Q: What does WC give for PbSnTe2 in No. 123 (uniaxially strained by +0.8% along [001])?
A: The volume is 32.4 Å³ per atom.